Compound; Space group; Functional; Result
lithium manganese gallium telluride Li2Mn2GaTe5; P1; r2SCAN meta-GGA; net moment 0.90 μB/atom
calcium nickel arsenide CaNi4As4; P4/mmm; r2SCAN+rVV10; "density 6.17 g/cm³; energy above competing phases 116 meV/atom; cohesive energy 4.22 eV/atom; states at Fermi level 0.61 per eV per atom"
intermetallic LiLaAl2; Cmcm; r2SCAN meta-GGA; net moment 0.00 μB/atom
RbMgAs; P-6m2; r2SCAN+rVV10; "density 3.23 g/cm³; energy above competing phases 163 meV/atom; cohesive energy 2.58 eV/atom"
NaHSO4; Cc; DD-r2SCANH; excess of the least direct gap over the band gap by DD-r2SCANH 0.02 eV
vanadium antimonate; I41md; spin-polarised G0W0 from HSE06 (with PBE+U's spin-orbit coupling added); "splitting of the conduction edge between the spins by G0W0 from HSE06 with spin-orbit coupling 0.27 eV; band gap by G0W0 from HSE06 with spin-orbit coupling 2.08 eV; margin from the conduction edge up to the lowest empty d level by G0W0 from HSE06 with spin-orbit coupling 1.19 eV"
intermetallic Sr2Pd9Al8; R-3m; DFT (PBE); volume 17.4 Å³/atom
intermetallic LaBe2; P6/mmm; DFT (PBE); "density 4.52 g/cm³; cohesive energy 3.65 eV/atom; states at Fermi level 1.16 per eV per atom"